{"formula": "tetragonal Ti3FeCoIr", "sg": "I4/mmm", "xc": "r²SCAN+rVV10", "N(E) within ~0.4 eV of EF [states/eV per atom]": 0.529, "spin polarization ratio near the Fermi energy [%]": 48.23, "highest spin magnetic moment among all atomic sites [μB]": 1.577}
{"formula": "Mo5B2P", "sg": "I4/mcm", "xc": "HSE06", "N(E) within ~0.4 eV of EF [states/eV per atom]": 0.512}
{"formula": "monoclinic MnRuBi3P", "sg": "Pm", "xc": "vdW-DF-cx", "remark": "not the ground state", "N(E) within ~0.4 eV of EF [states/eV per atom]": 0.662, "spin polarization ratio near the Fermi energy [%]": -16.50, "highest spin magnetic moment among all atomic sites [μB]": 3.567}
{"formula": "FeCoHfSi2", "sg": "I-4m2", "xc": "rVV10", "N(E) within ~0.4 eV of EF [states/eV per atom]": 0.543}